Simulation summary

1. gas-phase dissociation BMe2Br → BMeBr + CH3: ωB97M-V//ωB97X-D3(BJ) (remark: not checked against measurements) bond dissociation energy D_0 4.56 eV
2. gas-phase dissociation GaMeBr → GaBr + CH3: PBE0-D3(BJ)//ωB97X-D3(BJ) (remark: not checked against measurements) bond dissociation energy D_0 0.92 eV
3. gas-phase dissociation Mo(NtBu)2Me2 → Mo(NtBu)Me2 + NtBu: PBE0-D3(BJ)//ωB97X-D3(BJ) (remark: not checked against measurements; the double hybrid and the other functionals disagree) bond dissociation energy D_0 4.94 eV
4. unimolecular gas-phase decomposition of GaH₂(PH₃) to GaH₂ + PH₃: B2GP-PLYP-D3(BJ)//ωB97X-D3(BJ) (remark: not checked against measurements) bond dissociation energy D_0 0.50 eV
5. gas-phase dissociation SnMe3(iPr) → SnMe3 + iPr: B2GP-PLYP-D3(BJ)//ωB97X-D3(BJ) (remark: not checked against measurements) bond dissociation energy D_0 2.64 eV
6. the gas-phase dissociation TaOBr → TaBr + O: CCSD(T)//ωB97X-D3(BJ) (remark: not checked against measurements; a ground state's spin is unsure) bond dissociation energy D_0 7.94 eV
7. the gas-phase dissociation CH2NH2 → NH2 + CH2, parent molecule: aminomethyl radical: r²SCAN-D4//ωB97X-D3(BJ) (remark: not checked against measurements) bond dissociation energy D_0 4.15 eV
8. the gas-phase dissociation SiBr(OMe)3 → SiBr(OMe)2 + OCH3: PBE0-D3(BJ)//ωB97X-D3(BJ) (remark: not checked against measurements) bond dissociation energy D_0 4.87 eV
9. the gas-phase dissociation GaMe2(CF3) → GaMe(CF3) + CH3: B2GP-PLYP-D3(BJ)//ωB97X-D3(BJ) (remark: not checked against measurements) bond dissociation energy D_0 3.23 eV
10. the gas-phase dissociation GaCl2(OSiMe3) → GaCl2 + OSiMe3: PBE0-D3(BJ)//ωB97X-D3(BJ) (remark: not checked against measurements) bond dissociation energy D_0 4.25 eV
11. removal of one iodine atom from an isolated SnBrI₃ molecule to leave SnBrI₂: r²SCAN-D4//ωB97X-D3(BJ) (remark: not checked against measurements) bond dissociation energy D_0 2.19 eV
12. gas-phase dissociation HfCl3(OtBu) → HfCl2(OtBu) + Cl: ωB97M-V//ωB97X-D3(BJ) (remark: not checked against measurements) bond dissociation energy D_0 5.33 eV